{"compound": "CaLa2IrO6", "space_group": "P21/c", "method": "HSE06", "size of the largest magnetic moment inside any iridium atomic sphere [Bohr magnetons]": 0.53}
{"compound": "MgPtRuSn", "space_group": "#47", "method": "HSE06", "size of the largest magnetic moment inside any ruthenium atomic sphere [Bohr magnetons]": 0.20}
{"compound": "Cl₉KMn₂Rb₃", "space_group": "#164", "method": "HSE06", "size of the largest magnetic moment inside any manganese atomic sphere [Bohr magnetons]": 4.17}
{"compound": "NiSeO2", "space_group": "P1", "method": "HSE06", "size of the largest magnetic moment inside any nickel atomic sphere [Bohr magnetons]": 1.63}
{"compound": "gersdorffite-P213 (nickel sulfarsenide)", "method": "HSE06", "size of the largest magnetic moment inside any nickel atomic sphere [Bohr magnetons]": 1.05}
{"compound": "CoRh₂Se₆", "space_group": "#12", "method": "HSE06", "size of the largest magnetic moment inside any cobalt atomic sphere [Bohr magnetons]": 1.09}
{"compound": "F₆FeGa", "space_group": "#148", "method": "HSE06", "size of the largest magnetic moment inside any iron atomic sphere [Bohr magnetons]": 4.15}
{"compound": "Ag₇F₁₂Pb", "space_group": "#8", "method": "HSE06", "size of the largest magnetic moment inside any silver atomic sphere [Bohr magnetons]": 0.55, "size of the largest magnetic moment inside any fluorine atomic sphere [Bohr magnetons]": 0.12}